DFT results

We ran r2SCAN on HSE06 geometries on a defect pair of hydrogen at an interstitial site and a gallium-for-silicon substitution in zinc-blende SiGe (space group F-43m) (an ordered alloy, charge -1, spin 1/2, about Cs symmetry, nucleus: Ge with 1 H at 1.72 Å, 2 Si at 2.36 Å and 1 Ga at 2.40 Å, 3.29 Å from the atom with the most spin) (remark: this charge is never the stable one; probably depends on the cell's size; the isotropic part lacks core polarization) and found that its ⁷³Ge Fermi contact hyperfine interaction is -24.7 MHz and its ⁷³Ge anisotropic hf coupling A_aniso (A∥ = A_iso + 2A_aniso) is -8.88 MHz.
We ran PBEsol on HSE06 geometries on a defect pair of a nitrogen-for-oxygen substitution and a germanium-for-lanthanum substitution in A-type lanthanum oxide (charge +1, spin 1/2, on the O site with 4 La at a mean 2.39 Å, about C1 symmetry, nucleus: Ge with 3 O at 1.78 to 1.82 Å and 1 N at 1.83 Å, part of the defect, 1.83 Å from the atom with the most spin) (remark: this charge is never the stable one; the isotropic part lacks core polarization) and found that its ⁷³Ge Fermi contact hyperfine interaction is 20.6 MHz and its ⁷³Ge anisotropic hf coupling A_aniso (A∥ = A_iso + 2A_aniso) is -0.59 MHz.
When a defect pair of an aluminum monovacancy and a germanium-for-aluminum substitution in alpha-alumina (charge -1, spin 1/2, about C1 symmetry, nucleus: Ge with 6 O at 1.84 to 1.95 Å, part of the defect, 7.94 Å from the atom with the most spin) is calculated with hybrid DFT (HSE06) (remark: the isotropic part lacks core polarization), the ⁷³Ge Fermi contact hyperfine interaction is 0.14 MHz and the ⁷³Ge anisotropic hf coupling A_aniso (A∥ = A_iso + 2A_aniso) is -0.02 MHz.
When the phosphorus–vacancy pair (E center) in diamond-cubic germanium (space group Fd-3m) (at the measured lattice, charge -2, spin 1/2, about Cs symmetry, nucleus: Ge with 4 Ge at 2.46 to 2.51 Å, 4.43 Å from the atom with the most spin, mean of 2 alike) is calculated with PBEsol on HSE06 geometries (remark: probably depends on the cell's size; sensitive to the k-mesh; the isotropic part lacks core polarization), the ⁷³Ge Fermi contact hyperfine interaction is -6.30 MHz and the ⁷³Ge anisotropic hf coupling A_aniso (A∥ = A_iso + 2A_aniso) is -0.84 MHz.